Calculated properties

gaseous PtOCl2, name: dichlorooxoplatinum
functional: r²SCAN-D4//ωB97X-D3(BJ)
remark: the singlet is spin-contaminated, so the true gap may differ much; a ground state's spin is unsure
electronic energy difference (singlet minus triplet): 0.09 eV

amorphous InGaZnO4 (cooled at 270 K/ps), Zn atom (neighbours O at 1.96, 2.03, 2.05 and 2.07 Å; H at 1.74 Å; nearest metal Zn at 2.74 Å; 1.74 Å from the defect) at interstitial H (charge 0; as H on metal; nearest metals Zn at 1.7 Å, In at 2.1 Å, Ga at 2.7 Å, Zn at 2.8 Å and Ga at 3.0 Å)
functional: LAK on r²SCAN geometries
remark: a learned potential made the glass; the structure isn't a minimum in HSE06; the isotropic part lacks core polarization; this form is never the stable one in HSE06
isotropic ⁶⁷Zn hyperfine coupling constant: -27.0 MHz
⁶⁷Zn hyperfine tensor eigenvalue closest to zero: -10.0 MHz
principal ⁶⁷Zn hyperfine coupling constant of intermediate magnitude: -32.0 MHz
⁶⁷Zn hyperfine principal value (largest in magnitude): -39.1 MHz

4H-SiC(0001) slab with every top-layer silicon atom terminated by one hydrogen atom, RuO4 adsorbed, in-plane cell area 0.98 nm²
functional: r²SCAN+rVV10
remark: on the hexagonally stacked one of this polytype's two terraces
change in the surface-normal dipole moment per cell on adsorption, positive if its positive end is on the vacuum side: -0.03 e Å
zero-point energy (ZPE) contribution to the adsorption energy: 0.01 eV

gaseous GaH2Me
functional: PBE0-D3(BJ)
molecular dipole moment: 0.70 D
HOMO level: -8.03 eV
calculated frontier orbital energy gap: 6.65 eV
ZPE correction to the electronic energy: 126.7 kJ/mol
S⦵(298 K): 270 J/(mol K)
ω of the strongest IR band (harmonic): 1959 1/cm